Y2Cu3AgGa4 in P-4m2 | r²SCAN | bulk modulus B0 101 GPa
Zr4Ni3Pd in Pmm2, no. 25 | r²SCAN | bulk modulus B0 147 GPa
Bi10Mo3O24 in C2, no. 5 | r²SCAN | bulk modulus B0 62 GPa
Ca3Au8Al3 in C2/m, no. 12 | r²SCAN | bulk modulus B0 78 GPa